Computed values

r2SCAN on HSE06 geometries run on rutile GeO2, Hg(Ge) center, charge -1, spin 1/2, about D2h symmetry, nucleus: Ge with 6 O at 1.85 to 1.90 Å, 3.45 Å from the atom with the most spin, mean of 4 alike finished: ⁷³Ge quadrupolar coupling constant = 10.9 MHz, atomic spin population (Voronoi partitioning) = 0.000 electrons